Calculated properties

1. Au3GeS4 (I-42m): SOGGA formation energy 0.00 eV/atom
2. In3Hf2La (P4/mmm): optB88-vdW (remark: doubtful: it includes the strain energy of another functional's geometry) formation energy -0.20 eV/atom
3. Rh2RuCuHf8 (I4/mmm): HSE06 formation energy -0.52 eV/atom
4. D022 TiAl3 (I4/mmm): rMS-RPBEl formation energy -0.39 eV/atom; vs measured: formation enthalpy -34 kcal/mol
5. Ta3ZrSi3GeTe4 (Cm): rVV10 formation energy -0.35 eV/atom
6. AlZn2Y (R-3m): r²SCAN formation energy -0.36 eV/atom
7. Bi3Al2Ga2Sb (C2): r2SCAN+rVV10 formation energy -0.04 eV/atom
8. Au3Na2CsBr6 (C2/m): r²SCAN formation energy -1.05 eV/atom